Calculated properties

With r2SCAN+rVV10, we obtain for the reaction [C2H3O2]* + MoO2Br2 → Br* + [C2H3O2]MoO2Br at a full inhibitor layer of acetic acid (bound by AcOH + OH* → C2H3O2* + H2O; 3.4 per nm²) on OH-terminated amorphous SiO2 (4.1 OH nm⁻²) (1.45 nm² cell) (remark: not checked against measurements; a higher saddle may lie on the way; an unconfirmed saddle; one patch of a glass that a learned potential made; the slab has a lower form) a transition-state energy (relative to the separated reactants) of 0.86 eV and an activation barrier (from the adsorbed state) of 1.75 eV.

With r2SCAN+rVV10, we obtain for the reaction HfCl4 → HfCl3* + Cl* at a full inhibitor layer of butylphosphonic acid (bound by BuPO3H2 → PC4H10O3* + ½ H2; 5.7 per nm²), less one molecule per cell, on clean (0001) surface of ruthenium (1.57 nm² cell) (remark: not checked against measurements; the inhibitors move aside, over an unknown barrier; the reference layer relaxed to a lower form; the top may be a constrained point on the way into the layer) a transition-state energy (relative to the separated reactants) of 1.10 eV and a shift of the transition-state energy by the inhibitor (inhibited less uninhibited surface, each at its best site) of 3.92 eV.

Calculations on the reaction [CHO2]* + HfCp(NMe2)3 → NMe2* + [CHO2]Hf(C5H5)(NMe2)2* (HfCp(NMe2)3 = (cyclopentadienyl)tris(dimethylamido)hafnium) at a full inhibitor layer of HCOOH (bound by HCOOH → CHO2* + ½ H2; 6.7 per nm²) on clean (111) surface of copper (1.48 nm² cell) with optB88-vdW//r2SCAN+rVV10 (remark: not checked against measurements; a lower path may exist; a surface atom is drawn up, over an unknown barrier; an unconfirmed saddle) yield a transition-state energy (relative to the separated reactants) of 0.31 eV and an activation barrier (from the adsorbed state) of 1.47 eV.

Calculations on the reaction [C4H7O]* + Ru(chd)(CO)3 → [C4H7O]Ru(chd)(CO)2* + CO (Ru(chd)(CO)3 = tricarbonyl(1,3-cyclohexadiene)ruthenium) at a full inhibitor layer of butanal (bound by butanal → C4H7O* + ½ H2; 5.6 per nm²) on bare TiN(100) surface (1.78 nm² cell) with rev-vdW-DF2//r2SCAN+rVV10 (remark: not checked against measurements; from a constrained structure, not a true saddle) yield a transition-state energy (relative to the separated reactants) of 4.53 eV.